Compound  Symmetry  Case  Method  Remark  Result  experimental value
WCu3  I4/mmm, No. 139  -  r²SCAN  -  formation enthalpy 0.47 eV per atom  -
Ru2P2SeS  P-1, No. 2  P-1 ordering, 57% unlike pairs  OFR2  doubtful: it includes the strain energy of another functional's geometry  relative energy taking the P-1 atomic ordering with 36% unlike-species pairs as zero 4.294 meV/atom  -
Fe3Pd4Si  I4/mmm  -  PET-OMat-S (machine-learned potential)  not the ground state  Debye temperature from elastic wave velocities 320.4 K  -
Ni4Pd3  I4/mmm, No. 139  -  BEEF-vdW  -  magnetization M 0.50 μB/atom  -
As3N5  C2/c, No. 15  under 15 GPa  r²SCAN  -  longest center-to-vertex distance in the As coordination polyhedron 1.909 Å; relative change in volume ΔV/V_0 -22.85 %  -
Sr2FeCuO4  C2/m, No. 12  under 4.5 GPa  HSE  -  a-axis length 15.49 Å; unit cell dimension b 3.497 Å; c 8.439 Å; mass per unit volume 5.214 g/cm3; average nearest-neighbour interatomic distance 1.965 Å; min. O–1NN distance 1.788 Å  -
rhombohedral BiAlO3  -  -  GW (G0W0 from HSE06)  doubtful: the step to a band edge, which was taken from another method's bands, may not hold here  calculated band-gap energy 4.36 eV  -
Cs2H2Te  C2/c, No. 15  +1% (010) biaxial strain  DD-r²SCANH  -  calculated smallest valence-to-conduction band gap at the same k-point 4.836 eV  -
PdS2Br6  P-1  at 8 GPa  r²SCAN+rVV10  doubtful  hole effective mass (harmonic mean over directions) 0.409 m0  -
Hf2Ge  I4/mcm, No. 140  -3% [110] uniaxial strain  HSE  -  atomic volume 19.1 Å^3/atom  -
GaAl4P2As3  R3m  -  AK13  -  hole effective mass (harmonic mean over directions) 0.344 m0  -
Mn3Al2B2  Cmmm, No. 65  spins antiparallel between neighbouring (001) planes  GGA-PBEsol  -  atomic volume 9.8 Å^3/atom  -
Pb2MgSi2O7  P-421m, No. 113  using the Ca2MgSi2O7 cell parameters  HSE  -  calculated band-gap energy 3.79 eV  -
Cd3HgS3Se  Amm2  -  GGA-PBEsol  without LO-TO splitting  highest phonon wavenumber at q = 0 (without LO–TO splitting) 284 cm^-1  -
InSb  Cmcm, No. 63  -  HSE  doubtful: it includes the strain energy of another functional's geometry  formation enthalpy -0.04 eV per atom  InSb (cubic, F-43m): formation enthalpy = -30.5 kJ/mol (298 K)
Ag4IrPtNi2Al8  Fmm2  -  DFT-LDA  doubtful: it includes the strain energy of another functional's geometry  formation enthalpy -0.42 eV per atom  -